First-principles data

| compound | symmetry | case | method | result |
|---|---|---|---|---|
| MnP2O7 | Pa-3, cubic | - | r2SCAN+U | density 3.11 g/cm³; energy above competing phases 70 meV/atom |
| lithium scandium oxide LiScO2 | I41/amd, tetragonal | - | DFT-HSE06 | magnetic moment 0.00 μB/atom |
| Mg-W-Pt compound MgW4Pt5 | P4/m, tetragonal | - | DFT-PBE | volume 15.8 Å³/atom |
| ZnSi4P4Br2 | R-3m | - | DFT-r2SCAN | magnetic moment 0.00 μB/atom |
| AlCuSiTe4 | I-4, tetragonal | - | r2SCAN+rVV10 | formation energy -0.24 eV/atom |
| K2NiO2 | R-3m | - | DFT-r2SCAN | formation energy -1.28 eV/atom |
| barium manganese technetium oxide Ba2MnTcO6 | Fm-3m, cubic | u: 6.8, double counting: following, kelvin: 600 | PBEsol+DMFT at 600 K with U = 6.8 eV, paramagnetic | paramagnet's gap by DMFT 0.0 eV; paramagnet's largest lasting local moment along one axis by DMFT 4.8 μB; largest instantaneous local moment along one axis by DMFT 4.78 μB |
| Cd2SeS | Pmc21 | - | DFT-HSE06 | theoretical band gap 1.79 eV |
| Gd-Pt-Cu-Be compound GdPtCu3Be | R3m, rhombohedral | - | DFT-r2SCAN | density 10.95 g/cm³; energy above competing phases 96 meV/atom; cohesive energy 4.57 eV/atom; states at Fermi level 0.32 per eV per atom |
| potassium copper phosphide KCuP | P63/mmc, hexagonal | - | r2SCAN+rVV10 | formation energy -0.31 eV/atom |
| CrRbH2O | R-3m, rhombohedral | - | DFT-r2SCAN | volume 13.3 Å³/atom |
| rubidium chromium ruthenium oxide RbCr2RuO8 | C2/m, monoclinic | - | DFT-r2SCAN | largest atomic moment 0.67 μB; magnetisation 0.00 T; lead of parallel spins over the best other order -2 meV per magnetic atom |
| Y-Sc compound YSc | P-6m2, hexagonal | - | DFT-PBE | magnetic moment 0.00 μB/atom |
| Mo2SmSi2C | P4/mmm, tetragonal | - | DFT-r2SCAN | formation energy -0.49 eV/atom |
| Zr-Ir-Sn compound Zr2Ir2Sn | P4/mbm, tetragonal | - | DFT-r2SCAN | magnetic moment 0.00 μB/atom |
| ordered Rb0.5Na0.5Cu3S2 | P-1, triclinic | - | DFT-r2SCAN | electronic permittivity by r2SCAN 7.26 |
| zinc aluminum selenide ZnAl2Se4 | I-42m, tetragonal | - | DFT-HSE06 | formation energy -0.98 eV/atom |
| Na2Ti2As2O | I4/mmm | double counting: fixed, kelvin: 600 | PBEsol+DMFT at 600 K with a fixed double counting | magnetic ions' share of the states at the poorer edge of the gap by DMFT, taken as 0 if there is no gap or a wide band sets it 0.0 % |
| Lu2BC2 | I4/mmm, tetragonal | - | DFT-r2SCAN | magnetic moment 0.00 μB/atom |
| thallium aluminum fluoride TlAl2F7 | Cmcm, orthorhombic | - | r2SCAN+rVV10 | magnetic moment 0.00 μB/atom |
| SBr2 | Pnn2, orthorhombic | - | r2SCAN+D4 | lattice energy 47.6 kJ/mol; lattice energy without the dispersion term 23.5 kJ/mol |
| lanthanum thorium carbide LaTh2C2 | P-3m1, trigonal | - | r2SCAN+rVV10 | largest atomic moment 0.07 μB; magnetisation 0.08 T; size of the spin polarisation at Fermi level 19 %; lead of parallel spins over the best other order 9 meV per magnetic atom |
| nickel manganese selenide NiMnSe2 | R3m, rhombohedral | - | DFT-HSE06 | theoretical band gap 0.00 eV |
| PdSiO2F2 | Cmcm, orthorhombic | - | r2SCAN+rVV10 | magnetic moment 0.00 μB/atom |